r2SCAN+rVV10 on r2SCAN geometries gives an extra Co atom in amorphous SiOₓ with x = 1.5 (charge +1, mean over cells) (remark: not checked against measurements; the glass is a bond-switching model) a migration barrier over 10 Å from the lowest-energy site of 1.75 eV.
r²SCAN predicts that an extra K atom in amorphous Sc2O3 (charge +1, mean over cells) (remark: not checked against measurements; a learned potential made the glass; a lower path may be missing) has a migration barrier over 10 Å from the lowest-energy site of 3.45 eV.
r2SCAN+rVV10 on r2SCAN geometries predicts that interstitial Mo in amorphous Al2SiO5 (charge +2, mean over cells) (remark: not checked against measurements; a learned potential made the glass; a lower path may be missing) has a migration barrier over 10 Å from the lowest-energy site of 2.63 eV.
r²SCAN gives an interstitial metal impurity, Sr, in hydrogenated amorphous Si with 10 at.% H (charge +2, mean over cells) (remark: not checked against measurements; a learned potential made the glass; a lower path may be missing; a saddle is unconfirmed) a migration barrier over 10 Å from the lowest-energy site of 3.26 eV.
PBEsol on r2SCAN geometries predicts that an extra Rh atom in organosilicate glass (SiCOH) with CH2 as a quarter of its bridges (charge 0, mean over cells) (remark: not checked against measurements; the glass is a bond-switching model) has a migration barrier over 10 Å from the lowest-energy site of 1.26 eV.
r2SCAN+rVV10 on r2SCAN geometries predicts that interstitial Rh in amorphous Si4O5N2 (charge 0, mean over cells) (remark: not checked against measurements; a learned potential made the glass) has a migration barrier over 10 Å from the lowest-energy site of 2.71 eV.
r²SCAN predicts that interstitial Al in amorphous MgAl2O4 (charge +3, mean over cells) (remark: not checked against measurements; a learned potential made the glass; a lower path may be missing) has a migration barrier over 10 Å from the lowest-energy site of 3.22 eV.
r²SCAN gives interstitial Co in amorphous Ge2As3Se5 (charge +1, mean over cells) (remark: not checked against measurements; a learned potential made the glass; the guest binds to a flaw of the glass in some cells) a migration barrier over 10 Å from the lowest-energy site of 1.17 eV.
DD-PBE0 on r2SCAN geometries gives interstitial Y in amorphous SiOCN containing 11% H (charge +1, mean over cells) (remark: not checked against measurements; the glass is a bond-switching model; an electronic state is unsure; a lower path may be missing) a migration barrier over 10 Å from the lowest-energy site of 3.38 eV.
PBEsol on r2SCAN geometries gives an extra Ir atom in hydrogenated amorphous silicon, with 10% H (charge 0, mean over cells) (remark: not checked against measurements; a learned potential made the glass; a lower path may be missing; a saddle is unconfirmed) a migration barrier over 10 Å from the lowest-energy site of 2.09 eV.
r2SCAN+rVV10 on r2SCAN geometries gives an extra Ag atom in organosilicate glass (SiCOH) with one methyl group to each Si (charge 0, mean over cells) (remark: not checked against measurements; the glass is a bond-switching model) a migration barrier over 10 Å from the lowest-energy site of 0.39 eV.
r²SCAN gives interstitial Ni in amorphous GeO2 (charge 0, mean over cells) (remark: not checked against measurements; a learned potential made the glass; charge or spin leaves the guest in some cells; an electronic state is unsure) a migration barrier over 10 Å from the lowest-energy site of 2.39 eV.
DD-PBE0 on r2SCAN geometries predicts that interstitial Ag in amorphous Ga2O3 (charge +1, mean over cells) (remark: not checked against measurements; a learned potential made the glass; a lower path may be missing) has a migration barrier over 10 Å from the lowest-energy site of 3.06 eV.
HSE06 on r2SCAN geometries gives interstitial Ir in amorphous HfAl2O5 (charge +1, mean over cells) (remark: not checked against measurements; a learned potential made the glass; may be too low, as a lower state was found; a lower path may be missing; an electronic state is unsure) a migration barrier over 10 Å from the lowest-energy site of 4.19 eV.
HSE06 on r2SCAN geometries gives interstitial Ag in Si-rich a-SiN:H (13 at.% H) (charge 0, mean over cells) (remark: not checked against measurements; the glass is a bond-switching model; the guest binds to a flaw of the glass in some cells; a lower path may be missing) a migration barrier over 10 Å from the lowest-energy site of 1.64 eV.
DD-PBE0 on r2SCAN geometries predicts that an extra In atom in amorphous Y2O3 (charge +1, mean over cells) (remark: not checked against measurements; a learned potential made the glass) has a migration barrier over 10 Å from the lowest-energy site of 3.89 eV.
r²SCAN predicts that gallium interstitial in hydrogenated SiCN glass, 21 at.% hydrogen (charge 0, mean over cells) (remark: not checked against measurements; the glass is a bond-switching model; the guest binds to a flaw of the glass in some cells; charge or spin leaves the guest in some cells) has a migration barrier over 10 Å from the lowest-energy site of 2.99 eV.